First-principles data

With r2SCAN+rVV10, we obtain for a 3-layer stack of α-In2Se3-type Ga2Se3 (fourfold side up) in AcBbA BaCcB CbAaC stacking (anion positions in capital letters, lowest atomic plane first) an a (constrained to the monolayer lattice constant aML) of 3.776 Å.
With optB86b-vdW, we obtain for a bilayer of SnSSe (Se-Sn-S from the bottom) on SnSe2 sliding from AbC AcB to AbC BaC stacking (sites lettered from the bottom, anions in capitals, strained to a common lattice) (remark: not checked against measurements) a lattice parameter of 3.789 Å, an electrostatic potential step change (top − bottom, in vacuum) of -41.2 mV and a switchable 2D polarization (half the absolute change in out-of-plane dipole moment per unit area) of 0.182 pC/m.
Calculations on SnSSe on PtSe₂ with the S plane at the interface (S-Sn-Se upward), sliding from AbC AcB to AbC BaC stacking (sites labeled bottom to top, uppercase for anions and lowercase for cations, strained to the same lattice parameter) with r2SCAN+rVV10 (remark: not checked against measurements) yield a lattice parameter of 3.711 Å, a PtSe₂ layer biaxial strain of 0.63 %, a biaxial strain imposed on the SnSSe (S-Sn-Se from the bottom) layer of -0.69 %, a lone-SnSSe-layer potential step magnitude on this lattice of 0.303 V, an electrostatic potential step change (top − bottom, in vacuum) of -184.1 mV and a switchable 2D polarization (half the absolute change in out-of-plane dipole moment per unit area) of 0.815 pC/m.
With LDA, we obtain for an antiparallel bilayer of H-WTe2 on HfS2 sliding from AbC AcA to AbC BaB stacking (sites labeled bottom to top, uppercase for anions and lowercase for cations, strained to the same lattice parameter) (remark: not checked against measurements) a lattice parameter of 3.516 Å.
With optB86b-vdW, we obtain for a 5-layer stack of H-MoTe2 in AbA BcB CaC BcB AbA stacking (sites lettered from the bottom, anions in capitals) (remark: not checked against measurements) an a (constrained to the monolayer lattice constant aML) of 3.518 Å, an electrostatic potential difference (vacuum above minus vacuum below) of 0.0 mV and an out-of-plane dipole moment per unit area P_2D (positive upward) of 0.000 pC/m.
Calculations on a 0°-aligned GaS bilayer with one layer shifting laterally from AbbA BccB to AbbA CaaC registry (-2% in-plane biaxial strain, sites labeled bottom to top, uppercase for anions and lowercase for cations) with rev-vdW-DF2 (remark: not checked against measurements) yield a lattice constant (fixed at the monolayer value under this strain) of 3.528 Å, an electrostatic potential step change (top − bottom, in vacuum) of 37.4 mV, a switchable 2D polarization (half the absolute change in out-of-plane dipole moment per unit area) of 0.166 pC/m, a τ_max for interlayer sliding of 277 MPa, a C11 component of the monolayer's 2D stiffness tensor of 97.8 N/m and a C12 component of the monolayer's 2D stiffness tensor of 25.5 N/m.
With r2SCAN+rVV10, we obtain for a bilayer of α-In₂Se₃-type In₂S₃, top layer fourfold side down and bottom layer fourfold side up, sliding from AcBbA BcCaB to AcBbA CaAbC stacking (1 GPa out-of-plane compression, bottom-to-top site notation, anions capitalized) (remark: not checked against measurements; a layer's own planes slip at some shifts, so it may keep its form only by symmetry) an a (constrained to the monolayer lattice constant aML) of 3.868 Å, an electrostatic potential step change (top − bottom, in vacuum) of -47.4 mV, a switchable 2D polarization (half the absolute change in out-of-plane dipole moment per unit area) of 0.210 pC/m and a τ_max for interlayer sliding of 548 MPa.
Calculations on a bilayer of WSiGeN4 (N-Ge-N-W-N-Si-N from the bottom) on WSi2N4 sliding from AbBcBbA BaAcAaB to AbBcBbA CbBaBbC stacking (sites labeled bottom to top, uppercase for anions and lowercase for cations, strained to the same lattice parameter) with optB86b-vdW (remark: not checked against measurements) yield a lattice parameter of 2.932 Å, an electrostatic potential step change (top − bottom, in vacuum) of -88.5 mV, a switchable 2D polarization (half the absolute change in out-of-plane dipole moment per unit area) of 0.392 pC/m and a peak interlayer shear stress (out of AbBcBbA BaAcAaB stacking) of 1045 MPa.
Calculations on a bilayer of GaSe-type GaInS2 (S-In-Ga-S from the bottom) on ZrS2 sliding from AbC AccA to AbC BaaB stacking (sites labeled bottom to top, uppercase for anions and lowercase for cations, strained to the same lattice parameter) with r2SCAN+rVV10 (remark: not checked against measurements) yield a lattice parameter of 3.693 Å, a ZrS₂ layer biaxial strain of 0.45 %, a biaxial strain of the GaSe-type GaInS2 (S-In-Ga-S from the bottom) layer of -0.44 %, a magnitude of the electrostatic potential step across a lone GaSe-type GaInS2 layer on this lattice of 0.424 V, an electrostatic potential step change (top − bottom, in vacuum) of -23.0 mV and a switchable 2D polarization (half the absolute change in out-of-plane dipole moment per unit area) of 0.102 pC/m.
Calculations on an antiparallel bilayer of CdCl2 on GaSe sliding from AbbA BaC to AbbA CbA stacking (sites lettered from the bottom, anions in capitals, strained to a common lattice) with optB86b-vdW (remark: not checked against measurements) yield a lattice parameter of 3.787 Å, an electrostatic potential step change (top − bottom, in vacuum) of 21.8 mV and a switchable 2D polarization (half the absolute change in out-of-plane dipole moment per unit area) of 0.096 pC/m.
Calculations on a parallel MoSi₂N₄ bilayer with the top layer sliding from AbBcBbA BcCaCcB to AbBcBbA CaAbAaC stacking (2 GPa out-of-plane compression, bottom-to-top site notation, anions capitalized) with rev-vdW-DF2 (remark: not checked against measurements) yield an a (constrained to the monolayer lattice constant aML) of 2.903 Å, an electrostatic potential step change (top − bottom, in vacuum) of -399.8 mV, a switchable 2D polarization (half the absolute change in out-of-plane dipole moment per unit area) of 1.770 pC/m, a τ_max for interlayer sliding of 753 MPa, a C11 component of the monolayer's 2D stiffness tensor of 538.8 N/m and a C12 component of the monolayer's 2D stiffness tensor of 154.8 N/m.
With LDA, we obtain for a bilayer of GaSe-type Ga2SSe (S-Ga-Ga-Se from the bottom) on GaS sliding from AbbA BccB to AbbA CaaC stacking (sites labeled bottom to top, uppercase for anions and lowercase for cations, strained to the same lattice parameter) (remark: not checked against measurements) a lattice parameter of 3.574 Å, an electrostatic potential step change (top − bottom, in vacuum) of 41.0 mV, a switchable 2D polarization (half the absolute change in out-of-plane dipole moment per unit area) of 0.181 pC/m, a sliding barrier (out of AbbA BccB stacking) of 14.58 meV per unit cell, a sliding barrier per area (out of AbbA BccB stacking) of 1.317 meV/Å² and a sliding barrier (out of AbbA CaaC stacking) of 14.24 meV per unit cell.
With LDA, we obtain for a bilayer of GaSe-type GaInS2 (S-Ga-In-S from the bottom) on HfSe2 sliding from AbC AbbA to AbC BccB stacking (sites labeled bottom to top, uppercase for anions and lowercase for cations, strained to the same lattice parameter) (remark: not checked against measurements) a lattice parameter of 3.667 Å, an electrostatic potential step change (top − bottom, in vacuum) of -37.3 mV, a switchable 2D polarization (half the absolute change in out-of-plane dipole moment per unit area) of 0.165 pC/m, a per-cell sliding energy barrier out of AbC AbbA stacking of 32.98 meV per unit cell, an area-normalized sliding barrier for sliding away from AbC AbbA stacking of 2.832 meV Å⁻² and a ΔE_slide out of AbC BccB stacking of 5.00 meV per unit cell.
Calculations on a parallel MoGe₂N₄ bilayer with the top layer sliding from AbBcBbA BcCaCcB to AbBcBbA CaAbAaC stacking (anion positions in capital letters, lowest atomic plane first) with r2SCAN+rVV10 yield an a (constrained to the monolayer lattice constant aML) of 2.996 Å.
Calculations on parallel bilayer GaS (lower)/MgCl₂ (upper) under interlayer sliding (initial stacking AbbA BcA, final stacking AbbA CaB) (sites labeled bottom to top, uppercase for anions and lowercase for cations, strained to the same lattice parameter) with rev-vdW-DF2 (remark: not checked against measurements) yield a lattice parameter of 3.611 Å, an electrostatic potential step change (top − bottom, in vacuum) of -4.1 mV, a switchable 2D polarization (half the absolute change in out-of-plane dipole moment per unit area) of 0.018 pC/m and a peak interlayer shear stress (out of AbbA CaB stacking) of 229 MPa.
With r2SCAN+rVV10, we obtain for a 5-layer stack of MoSe2 in AbA BcB AbA CaC AbA stacking (sites lettered from the bottom, anions in capitals) an a (constrained to the monolayer lattice constant aML) of 3.302 Å, an electrostatic potential difference (vacuum above minus vacuum below) of 1.3 mV and an out-of-plane dipole moment per unit area P_2D (positive upward) of 0.012 pC/m.